Computed values

| Compound | Space group | Case | Theory | Calculated smallest direct gap [eV] |
|---|---|---|---|---|
| K$_{4}$IBrCl$_{2}$F$_{4}$ | Amm2, orthorhombic | under biaxial strain of -4.5% in the (001) plane, other dimensions fixed | r2SCAN+SOC | 2.023 |